First-principles data

clean TiN(100), MoOCl4 adsorbed on a full inhibitor layer of 3-hexyne (bound by hexyne → C6H9* + ½ H2; 2.8 per nm²), less one molecule per cell,, cell footprint 1.78 nm² by r²SCAN+rVV10 (remark: its electronic state is in doubt) => minimum interatomic distance between Cl of the adsorbed molecule and Ti of the substrate surface 2.39 angstrom, minimum interatomic distance between O of the adsorbed molecule and Ti of the substrate surface 1.76 angstrom, Δz of the precursor's Mo from the undisturbed layer's top heavy atom, positive above it -2.4 angstrom, net Bader charge of the adsorbed molecule -1.82 e